Computed values

In₅GaAs₆ (space group No. 38), neutral vacant In site (next to 6 As), 24 atoms per supercell, pure elements as reference by revPBE (remark: doubtful: it includes the strain energy of another functional's geometry) => energy of formation 0.28 eV